Computed values

rhombohedral bismuth magnesium telluride (Bi2MgTe4) (space group R-3m) (temperature: 900, bands: hse06, doping: 20) was studied in Boltzmann transport at a constant relaxation time (r2SCAN's bands fitted to HSE06's, with spin-orbit coupling), where its Seebeck coefficient at 900 K and an electron concentration of 10²⁰ cm⁻³ in the constant relaxation time approximation equals -155 μV K⁻¹, its electron conductivity effective mass m*c (n = 10²⁰ cm⁻³, T = 900 K) equals 0.45 m0, its Fermi surface complexity factor at 900 K for an electron concentration of 10²⁰ cm⁻³ equals 1.1, its (S²σ)_max for electron doping (CRTA, τ = 10 fs, T = 900 K) equals 20.4 μW/(cm K²), its n-type PF_max (best axis, 900 K, τ = 10 fs) equals 28.1 μW/(cm K²) and its ratio of the maximum n-type power factor along the best axis to the worst-axis power factor at the same carrier concentration and 900 K equals 5.3.
chalcopyrite SnMgP2 (temperature: 900, bands: hse06, doping: 20) was studied in Boltzmann transport at a constant relaxation time (r2SCAN's bands fitted to HSE06's, with spin-orbit coupling), where its Seebeck coefficient at 900 K and an electron concentration of 10²⁰ cm⁻³ in the constant relaxation time approximation equals -253 μV K⁻¹, its electron conductivity effective mass m*c (n = 10²⁰ cm⁻³, T = 900 K) equals 0.41 m0, its Fermi surface complexity factor at 900 K for an electron concentration of 10²⁰ cm⁻³ equals 4.3, its (S²σ)_max for electron doping (CRTA, τ = 10 fs, T = 900 K) equals 104.9 μW/(cm K²), its n-type PF_max (best axis, 900 K, τ = 10 fs) equals 121.2 μW/(cm K²) and its ratio of the maximum n-type power factor along the best axis to the worst-axis power factor at the same carrier concentration and 900 K equals 1.6.